Computed values

Si9O20H4 (space group C2); r²SCAN+rVV10; volume 12 Å³/atom
Na2KSb (space group Fm-3m); PBEsol's harmonic phonons, and in part a learned potential's expansion of a structure that it relaxed and DFT didn't; zero-point shift of the gap -78 meV; shift of the gap at 300 K from the static crystal's -244 meV; change of the gap with temperature near 300 K -0.688 meV/K
Mn2Ca3N2F4 (space group Immm); DFT-r2SCAN; density 3.72 g/cm³; energy above competing phases 35 meV/atom; cohesive energy 4.99 eV/atom
Mn2Li2Cs3O8 (space group Cm); r²SCAN+U; volume 19 Å³/atom